Simulation summary

Within optB86b-vdW, rhombohedral Cd₃HgSeTe₃ (R3m) is found to have a computed energy gap of 0.00 eV.

Within TASK, tetragonal ordered In₀.₇₅Al₀.₂₅Bi (P4̄m2) (on the lattice of In3AlSb4) is found to have a computed energy gap of 0.00 eV.

Within optB88-vdW, orthorhombic CsRbLi₂Zn₂O₄ (C222) (+1% uniaxial strain along [001]) is found to have a computed energy gap of 2.42 eV.

TaInS2 (P-6m2) was studied in WC, where its computed energy gap equals 0.00 eV.

Within SCAN, LiSrAs (P-6m2) (on the lattice of LiBaAs) is found to have a computed energy gap of 0.75 eV.

GeSn3Te3Se (Amm2) was studied in DFT-HSE06, where its computed energy gap equals 0.21 eV.

Within r²SCAN+D3(BJ)+SOC, tetragonal HfThF₈ (I4̄m2) is found to have a computed energy gap of 7.20 eV.

Within DFT-HSE06, rhombohedral BaBiO₃ (R3) is found to have a computed energy gap of 2.93 eV.